Calculated properties

Q: What does HISS give for the (001) surface of RbSrCl3 in Pnma (7.6 Å film)?
A: The theoretical band gap is 6.4 eV.

Task: estimate the hybrid DFT (HSE06) result for the (1 0 0) surface plane of Ba3Sr2Ca in Cmmm (16.6 Å film).
Answer: theoretical band gap 0.0 eV